We ran r2SCAN shifted to the HSE06 gap on YAg2ScO4 (space group P-3m1) and found that its static index of refraction (electronic only) is 2.13, its ε∞ is 4.55, its n(589 nm) is 2.21, its long-wavelength birefringence is 0.084, its birefringence (λ = 589 nm) is 0.108 and its νd is 20.

We ran r2SCAN+rVV10 shifted to the HSE06 gap on CeErSe3 (space group Cmcm) and found that its static index of refraction (electronic only) is 2.61, its ε∞ is 6.82, its n(589 nm) is 2.73, its long-wavelength birefringence is 0.153, its birefringence (λ = 589 nm) is 0.005 and its E_onset (direct absorption, α = 1/μm) is 1.56 eV.

When RbK3(SO4)2 (space group P-3m1) is calculated with r2SCAN shifted to the HSE06 gap, the static index of refraction (electronic only) is 1.51, the ε∞ is 2.27, the n(589 nm) is 1.52, the long-wavelength birefringence is 0.011, the birefringence (λ = 589 nm) is 0.011 and the νd is 81.

We ran r2SCAN shifted to the HSE06 gap on Ra2AmTaO6 (space group I4/m) and found that its static index of refraction (electronic only) is 2.03, its ε∞ is 4.11, its n(589 nm) is 2.08, its long-wavelength birefringence is 0.002, its birefringence (λ = 589 nm) is 0.006 and its νd is 21.

We ran r2SCAN+rVV10 shifted to the HSE06 gap on CsSn2Br5 (space group I4/mcm) and found that its static index of refraction (electronic only) is 2.18, its ε∞ is 4.74, its n(589 nm) is 2.30, its long-wavelength birefringence is 0.088, its birefringence (λ = 589 nm) is 0.134 and its νd is 12.

When C10H4ClNO2S2 (space group Pnma) is calculated with r2SCAN+rVV10 shifted to the HSE06 gap, the static index of refraction (electronic only) is 2.23, the ε∞ is 4.95, the n(589 nm) is 2.73, the long-wavelength birefringence is 0.386, the birefringence (λ = 589 nm) is 0.307 and the E_onset (direct absorption, α = 1/μm) is 1.95 eV.

We ran r2SCAN+rVV10 shifted to the HSE06 gap on Sr3ScAs3 (space group Cmce) and found that its static index of refraction (electronic only) is 2.69, its ε∞ is 7.25, its n(589 nm) is 3.24, its long-wavelength birefringence is 0.075, its birefringence (λ = 589 nm) is 0.266 and its E_onset (direct absorption, α = 1/μm) is 2.12 eV.

When Zn3As2 (space group P4_2/nmc) is calculated with r2SCAN shifted to the HSE06 gap, the static index of refraction (electronic only) is 3.62, the ε∞ is 13.1, the n(589 nm) is 4.72, the long-wavelength birefringence is 0.016, the birefringence (λ = 589 nm) is 0.089 and the E_onset (direct absorption, α = 1/μm) is 1.16 eV.

We ran r2SCAN+rVV10 shifted to the HSE06 gap on C20H20Cl2CoN4O10 (space group P-1) and found that its static index of refraction (electronic only) is 1.70, its ε∞ is 2.91, its n(589 nm) is 1.74, its long-wavelength birefringence is 0.317, its birefringence (λ = 589 nm) is 0.353 and its νd is 30.

We ran r2SCAN shifted to the HSE06 gap on Y2O2Te (space group Fddd) and found that its static index of refraction (electronic only) is 2.45, its ε∞ is 6.00, its n(589 nm) is 2.58, its long-wavelength birefringence is 0.166, its birefringence (λ = 589 nm) is 0.204 and its E_onset (direct absorption, α = 1/μm) is 3.44 eV.

We ran r2SCAN+rVV10 shifted to the HSE06 gap on LiAgPb2Br6 (space group R3) and found that its static index of refraction (electronic only) is 2.12, its ε∞ is 4.49, its n(589 nm) is 2.21, its long-wavelength birefringence is 0.043, its birefringence (λ = 589 nm) is 0.052 and its νd is 17.

We ran r2SCAN shifted to the HSE06 gap on Na2Ta2(P2O7)3 (space group P63/m) and found that its static index of refraction (electronic only) is 1.63, its ε∞ is 2.65, its n(589 nm) is 1.65, its long-wavelength birefringence is 0.042, its birefringence (λ = 589 nm) is 0.047 and its νd is 38.

We ran r2SCAN shifted to the HSE06 gap on LiBaLaTeO6 (space group F-43m) and found that its static index of refraction (electronic only) is 1.95, its ε∞ is 3.82, its n(589 nm) is 1.98, its νd is 45, its E_onset (direct absorption, α = 1/μm) is 5.47 eV and its calculated offset of the absorption onset above the band gap is 0.13 eV.

When NaAgCu2F8 (space group I-4) is calculated with r2SCAN shifted to the HSE06 gap, the static index of refraction (electronic only) is 2.90, the ε∞ is 8.42, the long-wavelength birefringence is 1.812, the birefringence (λ = 589 nm) is 0.493, the E_onset (direct absorption, α = 1/μm) is 1.16 eV and the calculated offset of the absorption onset above the band gap is 0.00 eV.

We ran r2SCAN+rVV10 shifted to the HSE06 gap on Mg2Al2Se3S2 (space group P-3m1) and found that its static index of refraction (electronic only) is 2.30, its ε∞ is 5.30, its n(589 nm) is 2.40, its long-wavelength birefringence is 0.021, its birefringence (λ = 589 nm) is 0.029 and its E_onset (direct absorption, α = 1/μm) is 3.46 eV.

When Na2Cu7O2(SeO3)4Cl4 (space group P-1) is calculated with r2SCAN shifted to the HSE06 gap, the static index of refraction (electronic only) is 1.91, the ε∞ is 3.65, the n(589 nm) is 1.98, the long-wavelength birefringence is 0.086, the birefringence (λ = 589 nm) is 0.113 and the νd is 15.